Simulation summary

With r2SCAN+rVV10, we obtain for the ligand transfer F* + BCl3 → Cl* + BFCl2, which hands Cl to a top Sn atom (originally bonded to 6 F; already with 1 Cl in place of as many F) on (001) SnF4 surface (surface unit cell of 1.65 nm²) (remark: the product has a lower form) a new Cl–Sn bond length in the product of 2.53 Å.